Task: estimate the r²SCAN+rVV10 result for rock-salt RbCl (space group Fm-3m).
Answer: specific heat capacity at constant volume cV (T = 298 K) 0.404 J/(g K)

Q: What does r²SCAN+U give for TiNiF6 (space group Fm-3m) (remark: has imaginary modes)?
A: The maximum imaginary frequency in the phonon spectrum (given as negative) is -49 cm^-1, the highest phonon frequency ω_max is 735 cm^-1 and the highest LO phonon frequency at Γ is 728 cm^-1.